HSE predicts that KEuPO₄ in No. 62 has a calculated E_gap of 3.39 eV.